First-principles data

1. NiSi5P4 [P21]: r²SCAN with the gap of HSE06, with independent particles film's extinction coefficient k at 365 nm 2.17, film's refractive index n at 365 nm 3.63
2. Al<sub>2</sub>AsBi<sub>3</sub>GaIn [Pmm2]: r²SCAN, with independent particles film's extinction coefficient k at 365 nm 2.52, film's refractive index n at 365 nm 3.92
3. ErHf<sub>3</sub>Ru<sub>4</sub> [Im-3m]: r²SCAN, with independent particles film's extinction coefficient k at 365 nm 2.35, film's refractive index n at 365 nm 3.51
4. Ag<sub>4</sub>BiLi<sub>8</sub>Sb<sub>3</sub> [P-43m]: r²SCAN with the gap of HSE06, with independent particles film's extinction coefficient k at 365 nm 2.58, film's refractive index n at 365 nm 4.22